Mn₄AlSnC₂(112̄0) slab [P6̄m2], 5.9 Å thick; HISS (remark: not the ground state); computed band gap: 0.00 eV
wurtz-kesterite Li₂ZnSnSe₄; DFT (LDA); computed widest gap near the Fermi level: 1.549 eV; computed gap between filled and empty levels: 1.549 eV [expt.: band gap 1.87 eV (monoclinic)]